| Compound | Symmetry | Theory | Result |
|---|---|---|---|
| tetragonal YIrSbO | P4/nmm | DFT-r2SCAN | Y 4d PDOS per atom integrated over occupied states 1.4; occupied Y 4d band center relative to the Fermi level -5.25 eV; Ir 5d PDOS per atom integrated over occupied states 8.2; occupied Ir 5d band center relative to the Fermi level -3.42 eV; Sb 5s PDOS per atom integrated over occupied states 1.6; occupied Sb 5s band center relative to the Fermi level -10.75 eV |
| monoclinic Ba5RhBr5 | C2/m | r2SCAN+rVV10 | Ba 5p PDOS per atom integrated over occupied states 5.9; barium 5p band centre (filled states only, valence band top at zero) -14.88 eV; Rh 4d PDOS per atom integrated over occupied states 9.0; rhodium 4d band centre (filled states only, valence band top at zero) -2.15 eV; Br 4p PDOS per atom integrated over occupied states 5.8; bromine 4p band centre (filled states only, valence band top at zero) -5.81 eV |
| monoclinic Pt2InGa | P21/m | DFT-r2SCAN | Ga 4s PDOS per atom integrated over occupied states 1.2; occupied Ga 4s band center relative to the Fermi level -6.83 eV; Ga 4p PDOS per atom integrated over occupied states 2.0; occupied Ga 4p band center relative to the Fermi level -4.14 eV |
| monoclinic Ba2Cu2Al3 | C2/m | DFT-r2SCAN | Ba 5p PDOS per atom integrated over occupied states 5.9; occupied Ba 5p band center relative to the Fermi level -14.09 eV; Cu 3d PDOS per atom integrated over occupied states 9.7; occupied Cu 3d band center relative to the Fermi level -3.46 eV; Al 3p PDOS per atom integrated over occupied states 2.8; occupied Al 3p band center relative to the Fermi level -2.60 eV |
| trigonal BaCrV2O8 | P-3m1 | r2SCAN+U | Ba 5p PDOS per atom integrated over occupied states 5.9; barium 5p band centre (filled states only, valence band top at zero) -10.70 eV; Cr 3d PDOS per atom integrated over occupied states 3.8; chromium 3d band centre (filled states only, valence band top at zero) -3.31 eV; V 3d PDOS per atom integrated over occupied states 2.9; vanadium 3d band centre (filled states only, valence band top at zero) -3.50 eV |
| monoclinic NiPtGa2 | C2/m | DFT-r2SCAN | Ni 3d PDOS per atom integrated over occupied states 8.9; occupied Ni 3d band center relative to the Fermi level -2.14 eV; Pt 5d PDOS per atom integrated over occupied states 9.0; occupied Pt 5d band center relative to the Fermi level -3.91 eV; Ga 4s PDOS per atom integrated over occupied states 1.1; occupied Ga 4s band center relative to the Fermi level -7.22 eV |
| triclinic V5W2Cr2 | P-1 | DFT-r2SCAN | V 3d PDOS per atom integrated over occupied states 3.9; occupied V 3d band center relative to the Fermi level -1.44 eV; W 5d PDOS per atom integrated over occupied states 5.1; occupied W 5d band center relative to the Fermi level -2.50 eV; Cr 3d PDOS per atom integrated over occupied states 5.1; occupied Cr 3d band center relative to the Fermi level -1.81 eV |
| monoclinic Sc4Au2In5 | P2/m | DFT-r2SCAN | In 5p PDOS per atom integrated over occupied states 2.3; occupied In 5p band center relative to the Fermi level -2.76 eV |